optB88-vdW//r²SCAN+rVV10 gives the reaction [C6H6N]* + HfCl4 → Cl* + [C6H6N]HfCl3 at a full inhibitor layer of aniline (bound by aniline + OH* → C6H6N* + H2O; 2.7 per nm²), less one molecule per cell, on a-TiO2 (4.1 OH/nm²) (supercell area of 1.46 nm²) (remark: not checked against measurements; one patch of a glass that a learned potential made) a reaction energy (from the separated reactants to the separated products) of 0.48 eV. r²SCAN with HSE06 band edges gives P at the C position in 4H-SiC (Wyckoff 2a site, 4-fold coordinated by Si, mean neighbour distance 1.89 Å) (remark: a further charge may be stable; this method missed its lab check) a highest stable charge of 1 e and a lowest stable charge of 0.00 e. RPBE predicts that the Ti adatom on Al-terminated Cmmm Al2Ti(001) (ideal cut, lowest-energy termination, with the a axis shorter than b) (remark: not checked against measurements; its lowest form is Ti on Al's site plus Al adatom; uses lower magnetic states in which it wasn't relaxed; this ideal face wouldn't be stable in equilibrium) has an effective formation energy (against the bulk, stoichiometric crystal at 300 °C) of 0.68 eV. ωB97M-V//ωB97X-D3(BJ) gives gaseous CoH(chd) (name: (1,3-cyclohexadiene)hydridocobalt) a Co 3d share of the orbital emptied by vertical ionization of 41 %, a C 2p share of the orbital emptied by vertical ionization of 35 %, a Co 4s share of the orbital emptied by vertical ionization of 13 %, a H 1s share of the orbital emptied by vertical ionization of 9 % and a root-mean-square radius of the orbital emptied by vertical ionization of 1.7 Å. r²SCAN+rVV10 with HSE06 band edges gives O at the As position in AlIn3As4 (P-43m, cubic) (ordered alloy) (remark: this method missed its lab check on levels) a zero phonon line (hole capture at charge -1) of 0.69 eV, a relaxation energy (hole capture at charge -1) of 0.32 eV, a mean phonon energy (hole capture at charge -1) of 20 meV, a classical barrier to nonradiative capture (hole capture at charge -1) of 0.10 eV and an emission width at 300 K (hole capture at charge -1) of 0.31 eV. PBE0-D3(BJ) predicts that gaseous WOBr2 (remark: a ground state's spin is unsure) has a dipole moment of 0.86 D, a HOMO energy of -6.78 eV, a calculated HOMO-LUMO gap of 3.44 eV, a zero-point energy of 11.7 kJ/mol and a standard entropy at 298 K of 363 J/(mol K). r²SCAN gives an In atom (bonded to 6 O; 3.79 Å from the defect) at an O vacancy holding two H (charge 0; as two H on metals; the missing O was bonded to 4 In; nearest metals In at 2.0 Å, In at 2.2 Å, In at 2.3 Å, In at 2.6 Å and In at 3.7 Å) in amorphous In2O3 (remark: such values missed their lab check, which had only other elements; a learned potential made the glass) a quadrupole coupling C_Q of ¹¹⁵In of 183 MHz and a field-gradient asymmetry η of 0.76. harmonic transition-state theory on r²SCAN+rVV10//rev-vdW-DF2 gives the reaction cyclo[CH(SiI)CHCHCHCH]* → (Cp)* + SiI* on Ru/Si-terminated CsCl-type RuSi(110) (remark: the same calculation in rev-vdW-DF2 missed its lab check on barriers) a log10 of the forward rate constant in s⁻¹ (200 °C) of 5.0, a log10 of the forward rate constant in s⁻¹ (300 °C) of 6.4, a log10 of the forward rate constant in s⁻¹ (400 °C) of 7.4 and a log10 of the backward rate constant in s⁻¹ (300 °C, per site at unit coverages) of 10.3. r²SCAN-D4/SMD//B3LYP-D4 with 12 explicit outer waters predicts that the formation of neutral [Ga(C2H6O7P2)(OH)(H2O)3] and H⁺ from the [Ga(C2H6O7P2)(H2O)4]⁺ cation in water (ligand, in any protonation state: 1-hydroxyethane-1,1-diphosphonate) (remark: the same calculation in ωB97M-V/SMD missed its lab check; the method's mean absolute error on like measurements is 2.6 log units) has a pKa at 25 °C of 4.0. rev-vdW-DF2//r²SCAN+rVV10 predicts that the reaction GeH4(g) + H* → GeH3* + H2(g) (exchange with a surface group; the molecule's Ge atom gives one of its own H atoms to the leaving group, and takes the surface's) at a surface Si atom on H-terminated Si(110) (surface supercell of 1.25 nm²) (remark: not checked against measurements) has an activation barrier (from the adsorbed state) of 1.93 eV, a transition-state energy (relative to the separated reactants) of 1.78 eV, a reverse barrier (from the adsorbed products) of 2.07 eV and an overall barrier (largest rise from any state to a later one, desorption included) of 1.93 eV. r²SCAN gives a Si interstitial in Ta2Si (I4/mcm, tetragonal) (remark: not checked against measurements; a lower path may exist) a migration volume (in the basal plane) of 4.0 Å³, a Vineyard attempt frequency (in the basal plane) of 170 THz and a magnitude of the saddle's imaginary frequency (in the basal plane) of 2.3 THz. HSE06 on r²SCAN geometries predicts that an In atom (bonded to 6 O at 2.08 to 2.46 Å) in amorphous In-Ga-Zn-O (In:Ga:Zn = 10:1:1) (defect-free quenched configuration #3) (remark: such values missed their lab check, which had only other elements; a learned potential made the glass) has a quadrupole coupling C_Q of ¹¹⁵In of -306 MHz. LDA predicts that (In, H) co-doped anatase TiO2 (2 In_Ti + 2 H_i in 8 f.u.) (relaxed to zero stress, lowest-energy configuration sampled, SG P1, axes as in ideal anatase, a ≤ b) (remark: the same calculation in r2SCAN+rVV10 missed its lab check) has a soft-mode frequency along a of 255 cm-1, a soft-mode frequency along b of 122 cm-1, a soft-mode frequency along c of 318 cm-1, a soft-mode share of the ionic permittivity along a of 0.24, a soft-mode share of the ionic permittivity along b of 0.18 and a soft-mode share of the ionic permittivity along c of 0.11. r²SCAN+rVV10 gives a wurtzite ZnO(0001) film sandwiched between two Pd(111) electrodes under short-circuit boundary conditions (8-cation-layer film, fcc Pd electrodes strained to the film's lattice, monodomain, sharp interfaces) (remark: the same calculation in HSE06 missed its lab check; sensitive to spin; a band edge is near the Fermi level in r2SCAN+rVV10, so carriers may spill into the film) an electron barrier (interface that the polarization points away from) of 0.15 eV, an electron barrier (interface that the polarization points toward) of 0.27 eV, a hole barrier (interface that the polarization points away from) of 1.04 eV and a hole barrier (interface that the polarization points toward) of 0.91 eV. ωB97M(2)//PBE0-D3(BJ) gives the gas-phase reaction Co(MeCp)(CO)2 + H2 → CoH(CO)2 + MeCpH (remark: not checked against measurements; the saddle lies below the separated products; the products need a change of spin; oxidative addition wasn't searched) an activation enthalpy at 298 K (one step, from separated reactants) of 181.9 kJ/mol. ωB97M-V//ωB97X-D3(BJ) predicts that the gas-phase dissociation GaF3(PMe3) → GaF3 + PMe3 (remark: not checked against measurements) has a bond dissociation energy at 0 K of 1.65 eV. ωB97M-V/C-PCM//B3LYP-D4 predicts that Si-H scission by H2F3⁻ (aq., Si(OSiH3)3-H cluster for native Si oxide) (extra explicit waters: 3, etchant: 1 M, mechanism: associative) (remark: this method missed its lab check; B3LYP-D4 and ωB97M-V disagree, so the saddle may be misplaced) has a Gibbs energy barrier at 25 °C (largest rise from the reactants or any minimum reached first) of 88.0 kJ/mol and a log10 of the Eyring rate per bond in s⁻¹ (25 °C, 1 mol/L of etchant) of -2.6. r²SCAN predicts that polar o-Hf0.5Zr0.5O2 with 6.25% of the cations replaced by Y and 1.56% of the O sites left vacant as compensation ((111) film with εxx = εyy = +1% in the film plane, one quasirandom Hf15Zr15Y2O63 supercell, monodomain, index 1 for the long axis, index 3 for the polarization direction relative to fluorite) (remark: not checked against measurements) has an elastic constant C44 of 82 GPa, an elastic constant C55 of 67 GPa and an elastic constant C66 of 106 GPa. RPBE on r²SCAN geometries gives slip by [100] on (011) in WSi2 (I4/mmm) (between atomic planes 0.99 Å apart, under 2% compressive biaxial strain in the plane) (remark: not checked against measurements) a unstable stacking fault energy (relaxed only along the normal) of 2031 mJ/m². ωB97M-V//PBE0-D3(BJ) in PySCF predicts that the gas-phase reaction AsMe2(tBu) → AsMe2 + tBu has a bond dissociation enthalpy at 298 K of 243.2 kJ/mol. RPBE on rescaled rev-vdW-DF2 geometries predicts that Cu in place of one Si atom in the top plane of the Si-terminated MnP-type RhSi(011) surface (axes b < a < c) (remark: the same calculation in rev-vdW-DF2 missed its lab check on pure metals) has a substitution energy (Cu taken from solid Cu, Si returned to solid Si) of 1.71 eV and a segregation energy (from the like site 4.2 Å deep, negative if this site is favored) of -0.69 eV. LDA gives SrTiO3 (perovskite, 4 f.u. cell, 3 Ba in place of Sr) (lowest arrangement found, (001) film clamped to the lattice of SrRuO3, space group P4mm, pseudocubic axes a ≤ b, single domain at 0 K and fixed strain) (remark: the same calculation in r2SCAN+rVV10 missed its lab check; for one orientation of the dopants; the cell is polar, so this may be a frozen ferroelectric's response; omits the quantum motion that keeps real SrTiO3 non-polar) a mean static permittivity of 109, a static permittivity normal to the film of 37.1, a static permittivity along a of 145, a static permittivity along b of 145 and a static permittivity along c of 37.1. HISS predicts that a Si dangling bond (backed by three Si, a model of the Pb1 centre) near the interface of Si(001) surface covered with SiO2 (0.7 Å on the silicon side of interface no. 2) (remark: one site in one model; one charge is only metastable; the same calculation in HSE06 failed its lab check) has a transition level above valence band of Si (+1/0) of -0.06 eV. PBE0-D3(BJ)//ωB97X-D3(BJ) predicts that cleavage of the OsF3–O bond in gas-phase OsOF3 (remark: not checked against measurements) has a bond dissociation energy at 0 K of 5.24 eV.